Simulation summary

At the ωB97M-V/SMD//B3LYP-D4 with no outer waters level, the aqueous [Ge(C9H6NO)(OH)4]⁻ ion (octahedral, singlet, ligand bound by 1 phenolic O and 1 ring N; ligand, in any protonation state: 8-hydroxyquinolinate) shows a Wiberg bond order from germanium to the ligand's phenolic O of 0.44, a Ge–N(ring) Wiberg bond index of 0.36, a smallest WBI between Ge and coordinated OH⁻ of 0.58 and a largest Ge–hydroxide Wiberg bond order of 0.61.
At the ωB97M-V/SMD//B3LYP-D4 with no outer waters level, aqueous [Ge(C6H5O3)(OH)3(H2O)] (distorted octahedral, singlet, ligand bound by 1 carbonyl O and 1 phenolic O; ligand, in any protonation state: maltolate) shows a Wiberg bond order from germanium to the ligand's phenolic O of 0.54, a WBO(Ge–O, ligand carbonyl) of 0.42, a Wiberg index W_Ge–OH of 0.68 and a Ge–OH2 Wiberg bond index of 0.17.